Calculated properties

compound, case, theory, remark, result
N/Rh(111) with 1.3 N atoms nm⁻² adsorbed on the originally clean surface, "reaction N(g) → N(surface), in-plane supercell area: 0.75 nm2", r²SCAN+rVV10, this method missed its lab check; its electronic state is in doubt; r2SCAN+rVV10's magnetism here may be an artefact, mean energy change of the reaction on going from zero to this coverage -5.39 eV
clean p(2×2)-reconstructed Si(100) surface with asymmetric (buckled) dimers after uptake of 6.8 HCl/nm², "reaction HCl(g) → HCl(surface, split or whole), in-plane supercell area: 1.18 nm2", RPBE//r²SCAN+rVV10, "r2SCAN+rVV10 missed its lab check on metals; a rebuilt layer, which a real surface needn't reach", mean ΔE_rxn from 5.1 nm⁻² up to this coverage -0.42 eV
"Cl-adsorbed GaAs(110) (θ = 13.3 Cl/nm², initially adsorbate-free surface)", "reaction 1/2 Cl2(g) → Cl(surface), in-plane supercell area: 1.35 nm2", RPBE//r²SCAN+rVV10, "r2SCAN+rVV10 missed its lab check on metals; a rebuilt layer, which a real surface needn't reach", mean energy change of the reaction on going from zero to this coverage -1.26 eV; mean ΔE_rxn from 11.8 nm⁻² up to this coverage -1.08 eV
amorphous InGaZnO4 with 7.7 oxygen atoms per nm² of its clean surface exchanged for chlorine at 2 Cl per O, "reaction O(surface) + 2 HCl(g) → 2 Cl(surface) + H2O(g), in-plane supercell area: 1.16 nm2", r²SCAN+rVV10, "not checked against measurements; a rebuilt layer, which a real surface needn't reach; one patch of a glass that a learned potential made", mean ΔE_rxn from 6.0 nm⁻² up to this coverage -0.93 eV
Cl/Au(100) with 3.0 Cl atoms nm⁻² adsorbed on the originally clean surface, "reaction 1/2 Cl2(g) → Cl(surface), in-plane supercell area: 1.34 nm2", RPBE//r²SCAN+rVV10, r2SCAN+rVV10 missed its lab check, mean energy change of the reaction on going from zero to this coverage -0.84 eV; mean ΔE_rxn from 0.7 nm⁻² up to this coverage -0.83 eV
"rearranged form of hydroxylated tetragonal SrTiO3(001), SrO-ended, with OH that bridge two Sr and lattice OH, after adsorbing 5.0 HCl per nm²", "reaction HCl(g) → HCl(surface, split or whole), 1.21 nm² cell", HSE06//r²SCAN+rVV10, "not checked against measurements; a rebuilt layer, which a real surface needn't reach", mean energy change of the reaction on going from zero to this coverage -1.60 eV; mean ΔE_rxn from 3.3 nm⁻² up to this coverage -1.39 eV
clean amorphous Al2O3 surface after O-to-S exchange at 14.4 sites per nm², "reaction O(surface) + H2S(g) → S(surface) + H2O(g), in-plane supercell area: 1.11 nm2", RPBE//r²SCAN+rVV10, "not checked against measurements; a rebuilt layer, which a real surface needn't reach; one patch of a glass that a learned potential made; the slab may be too thin", mean energy change of the reaction on going from zero to this coverage 0.72 eV; mean ΔE_rxn from 9.9 nm⁻² up to this coverage 1.03 eV
Si0.5Ge0.5(100) p(2×2) buckled-dimer surface with 6.5 O atoms nm⁻² adsorbed on the initially clean surface, "reaction H2O(g) → O(surface) + H2(g), in-plane supercell area: 1.23 nm2", RPBE//r²SCAN+rVV10, "r2SCAN+rVV10 missed its lab check on metals; a rebuilt layer, which a real surface needn't reach; one random arrangement of the alloy", mean energy change of the reaction on going from zero to this coverage -1.24 eV
"F-substituted m-WO3(001), initially bare, with 5.5 O per nm² removed and 2 F added for each", "reaction O(surface) + 2 HF(g) → 2 F(surface) + H2O(g), in-plane supercell area: 1.08 nm2", r²SCAN+rVV10, "not checked against measurements; a rebuilt layer, which a real surface needn't reach", mean energy change of the reaction on going from zero to this coverage -0.78 eV; mean ΔE_rxn from 3.7 nm⁻² up to this coverage -0.30 eV
"initially bare ZrN(100), after adsorbing 14.3 F per nm²", "reaction F(g) → F(surface), 0.84 nm² cell", RPBE//r²SCAN+rVV10, "not checked against measurements; a rebuilt layer, which a real surface needn't reach; the slab may be too thin", mean energy change of the reaction on going from zero to this coverage -5.10 eV
Cl/Pd(111) with 3.8 Cl atoms nm⁻² adsorbed on the originally clean surface, "reaction HCl(g) → Cl(surface) + 1/2 H2(g), in-plane supercell area: 0.79 nm2", r²SCAN+rVV10, this method missed its lab check; its electronic state is in doubt; r2SCAN+rVV10's magnetism here may be an artefact, mean energy change of the reaction on going from zero to this coverage -1.15 eV
"fluorinated anatase TiO2(101) (5.2 nm⁻² terminal F, 5.2 nm⁻² bridging F) after O→F exchange of 2.6 O nm⁻², 2 F per O", "reaction O(surface) + F2(g) → 2 F(surface) + 1/2 O2(g), in-plane supercell area: 1.16 nm2", rev-vdW-DF2//r²SCAN+rVV10, "not checked against measurements; a rebuilt layer, which a real surface needn't reach", mean energy change of the reaction on going from zero to this coverage -3.68 eV